DFT (r2SCAN) gives the (110) Sc$_3$Zn$_2$Ga surface (P4/mmm, #123) (thickness t = 4.7 Å) a density of states within about 0.2 eV of the Fermi level of 1.199 states/eV per atom.
hybrid DFT (HSE06) predicts that the (100) VPd$_5$Au$_2$ surface (I4/mmm, #139) (thickness t = 7.9 Å) has a density of states within about 0.2 eV of the Fermi level of 0.316 states/eV per atom, a spin polarisation near the Fermi level of 23.47 % and a largest spin moment on one atom of 1.825 μB.
DFT (r2SCAN) gives a (110)-oriented film of TiRuIrAl (thickness ≈ 11 Å, Ga substituted for the outermost Al) a density of states within about 0.2 eV of the Fermi level of 0.450 states/eV per atom.
DFT (PBEsol) gives the (110) ZrRuRhGa surface (F$\bar{4}$3m, #216) (thickness t = 11.0 Å) a density of states within about 0.2 eV of the Fermi level of 0.496 states/eV per atom.
hybrid DFT (HSE06) predicts that a (001)-oriented film of Sc$_3$BiTe$_2$ (approximately 12 Å thick, indexed in the ordered unit cell, with Se on the outermost Te sites) has a density of states within about 0.2 eV of the Fermi level of 0.665 states/eV per atom.
r²SCAN+SOC gives CaZr4Zn5 (P4/mmm) a density of states within about 0.2 eV of the Fermi level of 0.352 states/eV per atom.
SG4 predicts that the (11$\bar{2}$0) BaCu surface (R$\bar{3}$m, #166) (thickness t = 6.6 Å) has a density of states within about 0.2 eV of the Fermi level of 0.793 states/eV per atom.
hybrid DFT (HSE06) predicts that Mg$_6$Si$_2$N (Fm$\bar{3}$m, #225) has a density of states within about 0.2 eV of the Fermi level of 0.367 states/eV per atom.